DFT results

Formula & Symmetry & System & Method & Remark & Result \\
\hline
glassy Y40O60 (at.%) & - & Cl(i), site-averaged & HSE & this method missed its lab check; a learned potential made the glass; only 1 of 6 sites gave a value & vertical defect level above Ev, charge state 0 to +1 -0.11 eV; Ec − E_vert(0→+1) 5.51 eV \\
orthorhombic ordered Mg0.75Hg0.25O & Cmmm & Hg(Mg), Wyckoff position 4f (0.25, 0.25, 0.5), chemical potentials set by the host's decomposition products & r2SCAN with HSE06 band edges & - & midgap formation energy 0.21 eV \\
BiIn2GaS6 & P21/m & - & r2SCAN + SOC & - & undoped thermopower S at 900 K with relaxation time inversely proportional to the DOS -910 μV/K \\
A-site-ordered perovskite Cu3Fe4GdO12 & - & at a temperature of 600 K & r2SCAN+U & - & frequency below which phonons contribute 50% of κL in 100 nm grains 97 cm⁻¹; frequency below which phonons contribute 90% of κL in 100 nm grains 371 cm⁻¹ \\
TiRuIrPt & Pmmm & - & r²SCAN & - & Vzz(Ru) -1.28 ×10²¹ V/m²; electric field gradient asymmetry η at the ruthenium nucleus 0.68 \\
P-4m2 Si3Ge(112) [diamond structure (110)] on R-3m GeSb2Te4(0001) & - & - & r2SCAN+rVV10 with HSE06 band edges & this method missed its lab check & valence band step from GeSb2Te4 to Si3Ge -0.31 eV; conduction band step from GeSb2Te4 to Si3Ge 0.39 eV \\
ZnGeAsP & Cc & Mn on Zn's site, in the growth that favours it most & r2SCAN with HSE06 band edges & further charges may be stable & formation energy (charge +1, Fermi level at VBM) 0.59 eV; formation energy (charge 0, Fermi level at VBM) 0.43 eV \\
CdZnSe2 & P-4m2 & interstitial Cd, in the growth that favours it most & r2SCAN+rVV10 with HSE06 band edges & further charges may be stable & formation energy (charge +2, Fermi level at VBM) -0.86 eV; formation energy (charge 0, Fermi level at VBM) 2.60 eV \\
tetragonal AuMg2Pd2Sc5 & P4/mbm & - & r²SCAN & - & Vzz(Au) 13.0 ×10²¹ V/m²; electric field gradient asymmetry η at the gold nucleus 0.00; magnitude of e²qQ/h at the Au site 172 MHz; max. NQR freq. (Au) 86.1 MHz \\
monoclinic AuGaZn3 & P21 & 197Au Mössbauer resonance & r²SCAN & - & Au Mössbauer ΔEQ 1.27 mm/s; Vzz(Au) 11.2 ×10²¹ V/m²; electric field gradient asymmetry η at the gold nucleus 0.69 \\
tetragonal Ir2PdZr & P4/mmm & - & r²SCAN & - & magnitude of e²qQ/h at the Ir site 168 MHz; max. NQR freq. (Ir) 88.3 MHz \\
Co2PdPt6 & C2/m & - & r²SCAN & - & electric field gradient asymmetry η at the cobalt nucleus 0.37 \\
tetragonal O6Sc2W & P42/mnm & W(i) & r2SCAN with HSE06 band edges & further charges may be stable & (+4/+2) defect level above the top of the valence band 2.79 eV; (+4/+2) defect level below the bottom of the conduction band 1.14 eV; (+2/+1) defect level above the top of the valence band 2.99 eV; (+2/+1) defect level below the bottom of the conduction band 0.94 eV; (+1/0) defect level above the top of the valence band 3.32 eV; (+1/0) defect level below the bottom of the conduction band 0.61 eV \\
Sc2CoPdC & P4/mmm & - & r2SCAN + SOC & - & MAE density 0.12 MJ/m³; magnetocrystalline anisotropy (MCA) 0.055 meV per magnetic atom \\
trigonal Ca2MgO3 & P-3m1 & Co(Mg) & r2SCAN with HSE06 band edges & - & (+3/+2) defect level above the top of the valence band 0.01 eV; (+3/+2) defect level below the bottom of the conduction band 5.72 eV \\
Hf2ZrIrN & Cmcm & - & r²SCAN & - & Vzz(Hf) 12.0 ×10²¹ V/m²; electric field gradient asymmetry η at the hafnium nucleus 0.60; magnitude of e²qQ/h at the Hf site 975 MHz; max. NQR freq. (Hf) 201 MHz \\